Calculated properties

amorphous InGaZnO4 of low density (5.24 g/cm³), O atom (bonded to 2 Ga and 2 Zn; 3.28 Å from the defect) at an O vacancy (charge 0; the missing O was bonded to 1 Ga and 3 Zn; nearest metals Ga at 1.6 Å, Zn at 1.7 Å, Zn at 2.5 Å, Zn at 2.6 Å and Zn at 3.7 Å); LAK on r2SCAN geometries (remark: such values missed their lab check; a learned potential made the glass); quadrupole coupling C_Q of ¹⁷O 2.85 MHz